| formula | symmetry | system | theory | remark | result |
|---|---|---|---|---|---|
| Au5In2Sb2 | P-3m1 | (0001) surface, 13.6 Å film | r²SCAN | - | electron work function 4.8 eV |
| In3N2P | R3, No. 146 | - | TPSS | - | calculated ε(lowest unoccupied) − ε(highest occupied) 0.000 eV |
| Ga3AlP3Sb | Amm2 | neutral Al-on-P antisite (next to 4 Ga), 32-atom cell, from the pure elements | LDA | doubtful: it includes the strain energy of another functional's geometry | E_f 2.0 eV |
| Pd2PtSn2 | Cmc21, No. 36 | (100) slab, 6.5 Å thin film | r²SCAN | - | calculated bandgap energy 0.0 eV |
| face-centered cubic Zr | - | (110) slab, 14.2 Å thin film | r²SCAN | - | mean distance to the closest neighbouring atom 3.117 Å; extent of the slab's atomic coordinates along the surface normal 12.54 Å; shortest nearest-neighbor distance 3.069 Å |
| Y2GeSb | Cmcm, No. 63 | (001) slab, 8.2 Å thin film | r²SCAN | - | surface energy γ 1.1 J m-2 |
| delta′-NbN | - | H substituting for N, 1/18 substitution | r2SCAN+D3(BJ)+SOC | - | average DOS within approximately ±0.4 eV of the Fermi level 0.267 states/eV per atom |
| Y4BSeS2 | Cmmm, No. 65 | - | PET-OMat-S (machine-learned potential) | - | G_H 56.06 GPa; VRH Young's modulus 136.6 GPa; highest Gamma-point phonon wavenumber of the calculated cell 437.1 1/cm; formation energy referenced to the Cmmm phases of Y4BSe3 and Y4BS3 -20.26 meV/atom; Poisson's ratio (Hill) 0.218; longitudinal acoustic velocity (polycrystalline average) 5.632 km/s |
| Ir10CoNi | Cm | - | r²SCAN | - | average DOS within approximately ±0.4 eV of the Fermi level 1.154 states/eV per atom; spin polarisation in the vicinity of the Fermi level -1.56 %; maximum local spin moment 2.051 Bohr magnetons |
| SrHfPt | P4/nmm, No. 129 | (100) slab, 9.3 Å thin film | HSE06 | - | average DOS within approximately ±0.2 eV of the Fermi level 0.879 states/eV per atom |
| alpha-UO3 | P-3m1 | (10-10) surface, 19.5 Å film | HSE06 | - | E_vac − E_CBM 5.3 eV |
| HfPtAl | P-62m, No. 189 | (10-10) slab, 12.3 Å thin film | r²SCAN | - | electron work function 4.0 eV |
| Ti2Ag | I4/mmm, No. 139 | Ir substituting for Ti, 1/18 substitution | HSEsol | - | average DOS within approximately ±0.4 eV of the Fermi level 0.552 states/eV per atom |
| AuInSn | F-43m, No. 216 | (110) slab, 11.7 Å thin film | HSE06 | doubtful: it includes the strain energy of another functional's geometry | surface energy γ 0.6 J m-2 |
| ordered In0.5Ga0.5Sb | Pmc21, No. 26 | - | GGA-PBEsol | - | V/N 31 A^3/atom |
| AcZn2PN4 | I-42m, No. 121 | neutral N vacancy defect, 32-atom supercell, referenced to the pure elements | PET-OMat-S (machine-learned potential) | - | E_f 2.7 eV |
| Cu2Al2STe3 | C2, No. 5 | Br substituting for Te (site 1 of 2), 1/12 substitution | LDA | - | calculated width of the largest electronic gap close to E_F 0.976 eV; calculated ε(lowest unoccupied) − ε(highest occupied) 0.000 eV |
| Y2CoAg | P4/mmm, No. 123 | - | GGA-PBEsol | without LO-TO splitting | highest phonon wavenumber at q = 0 (without LO–TO splitting) 180 1/cm |
| Si3Ge2Sn | I-4m2, No. 119 | (100) slab, 6.0 Å film with H-terminated surfaces | HSE06 | - | calculated bandgap energy 1.6 eV |
| TiNi2Cu | Pmmn, No. 59 | - | GGA-PBEsol | - | average DOS within approximately ±0.4 eV of the Fermi level 0.561 states/eV per atom |
| wolframite-type FeMoO4 | P2/c, No. 13 | - | GGA-PBEsol | - | longitudinal acoustic velocity (polycrystalline average) 6.697 km/s; transverse sound velocity v_t of the polycrystalline aggregate 3.246 km/s; Debye temperature Θ_D from the average sound velocity 495.4 K |
| RbGaPH | P3m1, No. 156 | - | GGA-PBEsol | without LO-TO splitting | highest phonon wavenumber at q = 0 (without LO–TO splitting) 1601 1/cm |
| Y2Al3S6 | C2, No. 5 | - | r²SCAN | - | calculated bandgap energy 0.0 eV |
| CsMnBr3 | P63/mmc, No. 194 | (10-10) slab, 13.1 Å thin film | r²SCAN | not the ground state | VBM depth below vacuum 5.0 eV |
| In7P2Sb5 | Cm, No. 8 | neutral Sb vacancy defect (site 1 of 5), 42-atom supercell, referenced to the pure elements | r2SCAN+D3(BJ) | - | E_f 2.3 eV |
| Cu2SiTe3 | Cc | - | OFR2 | doubtful: it includes the strain energy of another functional's geometry | ΔH_f -0.1 eV atom⁻¹ |
| Ti2CF2 MXene | - | - | PBEsol+DMFT | - | highest long-lived on-site d-electron moment in the paramagnetic (PM) phase 0.103 Bohr magnetons; maximum equal-time d-shell moment 1.474 Bohr magnetons; quasiparticle mass renormalization 1.200 |
| ordered SnS1.5Se0.5 | Cm, No. 8 | - | HSE06@PBE | - | calculated direct band gap 1.991 eV |
| RhCo2 | Fd-3m, No. 227 | neutral Co vacancy defect, Co-rich case, periodic cell with 24 atoms | HSE06 | doubtful: it includes the strain energy of another functional's geometry | E_f 1.3 eV |
| Co3Cu2 | R-3m, No. 166 | - | r²SCAN | - | V/N 11 A^3/atom |
| V2W | P-3m1, No. 164 | (10-10) slab, 11.0 Å thin film | HSEsol | - | calculated bandgap energy 0.0 eV |
| RbMnP | P4/nmm, No. 129 | neutral interstitial H atom, 24-atom supercell, referenced to the pure elements | HSE06 | doubtful: it includes the strain energy of another functional's geometry | E_f 0.0 eV |